DFT results

Within GGA-PBE, chlorine-site sulfur (site 2 of 2) in ordered LiCl0.75Br0.25 in Cmmm (1-in-12 replacement) is found to have a substitutional energy of 3.13 eV.